Compound & Space group & Theory & Result \\
\hline
In7AlSb8 & F-43m & r2SCAN+rVV10 & cell volume per atom 33.9 Å³ per atom \\
Ba3Bi2CdO9 & P-3m1 & r2SCAN meta-GGA & CIE L* 46; CIE a* 1; CIELAB b* (+ yellow, − blue) 0.00; C*_ab 1 \\
SrYSe2F & P4/nmm & HSE06 hybrid DFT & theoretical VBM–CBM gap 0.77 eV \\
RaErAgTe3 & Cmcm & r2SCAN+rVV10 & nearest-neighbour bond length d(Ag–Te) 2.78 angstrom; nearest-neighbour bond length d(Er–Te) 3.07 angstrom; nearest-neighbour bond length d(Ra–Te) 3.55 angstrom \\
Sc6As5Te & C2/m & r2SCAN meta-GGA & average Bader volume per Sc atom 11.3 Å3; average Bader volume per As atom 30.6 Å3; average Bader volume per Te atom 34.7 Å3 \\
KCrH2F6 & C2/c & r2SCAN+U & magnetic moment on the chromium atom 2.38 Bohr magnetons \\
RbV3O8 & P21/m & r2SCAN shifted to the HSE06 gap & long-wavelength limit of the optical refractive index n_∞ 2.13; electronic dielectric constant 4.52; index of refraction at 589 nm 2.22; birefringence Δn at long wavelengths 0.162; birefringence at 589 nm 0.213; Abbe no. 15 \\
TeO2 & Pmc21 & r2SCAN+rVV10 & energy separation between the two highest valence bands 0.24 eV \\